DFT results

1. bare Ta(110), ordered monolayer of the phosphonic acid C4H11O3P (R-PO(OH)2 → RPO3H* + ½ H2, R = butyl): r2SCAN+rVV10 on rev-vdW-DF2 geometries (remark: this kind of calculation missed its lab check) most stable coverage by energy per molecule (among 3.72, 4.35 and 5.21) 3.72 molecules/nm²
2. bare (100) surface of ZrN, ordered monolayer of the amine C18H39N (R-NH2 → RNH2*, R = octadecyl): optB88-vdW on rev-vdW-DF2 geometries (remark: this kind of calculation missed its lab check) most stable coverage by energy per molecule (among 3.18, 3.82 and 4.77) 3.82 molecules/nm²
3. Si(111), with one OH on each top Si atom, ordered monolayer of the aminosilane C16H37NSi (O-H* + R-SiMe2(NMe2) → O-SiMe2R* + HNMe2, R = dodecyl): rev-vdW-DF2 (remark: this kind of calculation missed its lab check; at one density or more, includes a rearrangement of the surface) most stable coverage by energy per molecule (among 2.23, 2.61 and 3.13) 2.61 molecules/nm²
4. bare Ag(111), ordered monolayer of the carboxylic acid C7H5F9O2 (R-COOH → RCOO* + ½ H2, R = 1H,1H,2H,2H-perfluorohexyl): optB88-vdW on rev-vdW-DF2 geometries (remark: this kind of calculation missed its lab check) most stable coverage by energy per molecule (among 2.32, 2.78 and 3.47) 3.47 molecules/nm²
5. bare TiN(100), ordered monolayer of the thiol C6H5F9S (R-SH → RS* + ½ H2, R = 1H,1H,2H,2H-perfluorohexyl): r2SCAN+rVV10 on rev-vdW-DF2 geometries (remark: this kind of calculation missed its lab check) most stable coverage by energy per molecule (among 2.8, 3.2 and 3.74) 3.20 molecules/nm²
6. Ta-terminated (0001) face of θ-TaN, ordered monolayer of the carboxylic acid C5H10O2 (R-COOH → RCOO* + ½ H2, R = butyl): optB88-vdW on rev-vdW-DF2 geometries (remark: this kind of calculation missed its lab check; at one density or more, a carboxylate has bent over, and binds through its carbon too) most stable coverage by energy per molecule (among 3.84, 4.48 and 5.38) 3.84 molecules/nm²
7. bare NiAl(110), ordered monolayer of the alkyne C6H10 (R-C≡CH → RCC* + ½ H2, R = butyl): rev-vdW-DF2 (remark: this kind of calculation missed its lab check) surface coverage giving the lowest energy per molecule, out of 3.46 and 4.33 4.33 molecules/nm²
8. bare W(110), ordered monolayer of the carboxylic acid C3H6O2 (R-COOH → RCOO* + ½ H2, R = ethyl): rev-vdW-DF2 (remark: this kind of calculation missed its lab check; at one density or more, a carboxylate has bent over, and binds through its carbon too) most stable coverage by energy per molecule (among 3.54, 4.04 and 4.72) 3.54 molecules/nm²
9. pristine (010) surface of β-Ga2O3, ordered monolayer of the amine C18H39N (R-NH2 → RNH2*, R = octadecyl): rev-vdW-DF2 (remark: this kind of calculation missed its lab check; at one density or more, includes a rearrangement of the surface) most stable coverage by energy per molecule (among 1.46, 2.91 and 4.37) 1.46 molecules/nm²
10. bare (100) surface of MgO, ordered monolayer of the thiol C18H38S (R-SH → RS* + H*, R = octadecyl, H* on a surface anion): optB88-vdW on rev-vdW-DF2 geometries (remark: this kind of calculation missed its lab check; at one density or more, protons moved, so the layer isn't quite the equation's product) most stable coverage by energy per molecule (among 3.25, 3.79 and 4.55) 4.55 molecules/nm²
11. unmodified rhodium (111), ordered monolayer of C6H6O (R-OH → RO* + ½ H2, R = phenyl): r2SCAN+rVV10 on rev-vdW-DF2 geometries (remark: this kind of calculation missed its lab check; at one density or more, a ring has leant over, and binds through its carbons) most stable coverage by energy per molecule (among 3.22, 4.02 and 4.6) 4.02 molecules/nm²
12. anatase-type TiO2 with a clean exposed (101) plane, ordered monolayer of the alcohol C10H5F17O (R-OH → RO* + H*, R = 1H,1H,2H,2H-perfluorodecyl, H* on a surface anion): r2SCAN+rVV10 on rev-vdW-DF2 geometries (remark: this kind of calculation missed its lab check; at one density or more, protons moved, so the layer isn't quite the equation's product) most stable coverage by energy per molecule (among 2.07, 2.58 and 3.45) 2.58 molecules/nm²
13. unmodified aluminum (111), ordered monolayer of the phosphonic acid C6H7O3P (R-PO(OH)2 → RPO3* + H2, R = phenyl): BEEF-vdW on rev-vdW-DF2 geometries (remark: this kind of calculation missed its lab check; at one density or more, the molecules pull a cation off the surface, and may etch it) most stable coverage by energy per molecule (among 3.63, 4.15 and 4.84) 4.84 molecules/nm²
14. unmodified molybdenum (110), ordered monolayer of the carboxylic acid C12H22O2 (R-COOH → RCOO* + ½ H2, R = undec-10-enyl): r2SCAN+rVV10 on rev-vdW-DF2 geometries (remark: this kind of calculation missed its lab check; at one density or more, a carboxylate has bent over, and binds through its carbon too) most stable coverage by energy per molecule (among 3.58, 4.09 and 4.77) 3.58 molecules/nm²